Task: estimate the r²SCAN result for interstitial W in cubic La2O3 [Ia-3].
Answer: Bader charge of the W atom in charge state 0 0.75 e